Computed values

With Meep, on r²SCAN, we obtain for FeCo6 (space group R-3) a wire-grid extinction ratio at 248 nm of 18.7 dB and a wire-grid transmittance at 248 nm of 48 %.
Calculations on ScMnSi (space group P-62m) with Meep, on r²SCAN yield a wire-grid extinction ratio at 248 nm of 29.0 dB and a wire-grid transmittance at 248 nm of 44 %.
Calculations on Ta2MnB2 (space group P4/mbm) (gap: HSE06, wavelength: 248, period: 100, width: 30, height: 150) with an index that was given by hand (remark: with an index that was given by hand) yield a wire-grid extinction ratio at 248 nm of 32.1 dB, a wire-grid transmittance at 248 nm of 46 %, a film's refractive index n at 248 nm of 2.24 and a film's extinction coefficient k at 248 nm of 2.45.
With Meep, on r²SCAN, we obtain for LiPb3O6 (space group R3) a wire-grid extinction ratio at 248 nm of 15.8 dB and a wire-grid transmittance at 248 nm of 51 %.
With Meep, on r²SCAN+U with the gap of HSE06, we obtain for infinite-layer CaCuO2 a wire-grid extinction ratio at 248 nm of 11.0 dB and a wire-grid transmittance at 248 nm of 59 %.
Calculations on ScZrBi (space group I4/mmm) with Meep, on r²SCAN yield a wire-grid extinction ratio at 248 nm of 32.1 dB and a wire-grid transmittance at 248 nm of 47 %.
With Meep, on r²SCAN, we obtain for SrAg2Sn2 (space group I4/mmm) a wire-grid extinction ratio at 248 nm of 19.4 dB and a wire-grid transmittance at 248 nm of 44 %.
With Meep, on r²SCAN, we obtain for Ti6VO12 (space group R-3) a wire-grid extinction ratio at 248 nm of 20.8 dB and a wire-grid transmittance at 248 nm of 51 %.
Calculations on Fe6CoAl (space group R-3m) with Meep, on r²SCAN yield a wire-grid extinction ratio at 248 nm of 20.5 dB and a wire-grid transmittance at 248 nm of 45 %.
With Meep, on r²SCAN+U with the gap of HSE06, we obtain for CuMg2O3 (space group Immm) a wire-grid extinction ratio at 248 nm of 4.1 dB and a wire-grid transmittance at 248 nm of 49 %.
Calculations on Ta4FeGe (space group P4/nbm) with Meep, on r²SCAN yield a wire-grid extinction ratio at 248 nm of 36.4 dB and a wire-grid transmittance at 248 nm of 44 %.
Calculations on RbTl2Sn2 (space group I4/mmm) with Meep, on r²SCAN+rVV10 yield a wire-grid extinction ratio at 248 nm of 17.5 dB and a wire-grid transmittance at 248 nm of 46 %.
With Meep, on r²SCAN with the gap of HSE06, we obtain for Mg8V5O16 (space group C2/m) (gap: HSE06, wavelength: 248, period: 100, width: 30, height: 150) a wire-grid extinction ratio at 248 nm of 6.8 dB and a wire-grid transmittance at 248 nm of 74 %.
Calculations on rhombohedral Al4C3 (space group R-3m) (gap: HSE06, wavelength: 248, period: 100, width: 30, height: 300) with Meep, on r²SCAN with the gap of HSE06 yield a wire-grid extinction ratio at 248 nm of 33.0 dB and a wire-grid transmittance at 248 nm of 2 %.
Calculations on Sr2FeTaO6 (space group P2_1/c) with Meep, on r²SCAN with the gap of HSE06 yield a wire-grid extinction ratio at 248 nm of 12.4 dB and a wire-grid transmittance at 248 nm of 64 %.
Calculations on Fe3AlC (space group R-3m) with Meep, on r²SCAN yield a wire-grid extinction ratio at 248 nm of 32.3 dB and a wire-grid transmittance at 248 nm of 45 %.
Calculations on Tb7MnI12 (space group R-3) with Meep, on r²SCAN with the gap of HSE06 yield a wire-grid extinction ratio at 248 nm of 19.1 dB and a wire-grid transmittance at 248 nm of 54 %.
Calculations on Cu3MgFe2O8 (space group C2/m) with Meep, on r²SCAN+U yield a wire-grid extinction ratio at 248 nm of 15.0 dB and a wire-grid transmittance at 248 nm of 44 %.